First-principles data

Q: What does LDA+SOC give for SnSi3 [P-6m2]?
A: The mean density of states in a window of roughly ±0.2 eV centred on E_F is 0.119 states/eV per atom.

Task: estimate the DFT-r2SCAN result for In1 La1 Sr1 Zn1 [F-43m].
Answer: formation enthalpy -0.42 eV atom⁻¹

Q: What does DFT-HSE06 give for ZrSi2 [Cmcm] (+1.5% uniaxial strain along [100])?
A: The wavenumber of the lowest-lying optical phonon at the Brillouin zone centre (negative if imaginary) is 154.8 cm^-1.

Q: What does optPBE-vdW give for Bi2 I2 S1 Te1 [P3m1]?
A: The harmonic mean of the directional hole effective masses is 0.918 m0, the Voigt–Reuss–Hill shear modulus is 9.19 GPa, the E_Hill is 23.56 GPa, the elastic constant C11 is 44.82 GPa and the elastic constant C12 is 17.35 GPa.

Task: estimate the GFN1-xTB (tight binding) result for ordered Ga0.4Al0.6As [Imm2].
Answer: mean atomic volume 22.6 Å³ per atom

Q: What does DFT-PBEsol give for NbV3Ni8 [Immm] (-0.5% biaxial strain in the (001) plane)?
A: The mean atomic volume is 11.5 Å³ per atom.

Task: estimate the DFT-r2SCAN result for C4 Mg1 N4 Pb1 S4 [I-4].
Answer: density 2.713 g/cm^3, nearest-neighbor distance averaged over all atoms 1.487 Å, length of lattice vector a 11.70 Å, c-axis length 4.152 Å and average distance from the Pb site to its 4 nearest neighbors 2.893 Å

Task: estimate the DFT-r2SCAN result for H6 Li1 Na2 Rh1 [Fm-3m].
Answer: length of lattice vector a 7.203 Å, density 2.877 g/cm^3, nearest-neighbor distance averaged over all atoms 1.863 Å and average bond length from Na to its 12 closest atoms 2.551 Å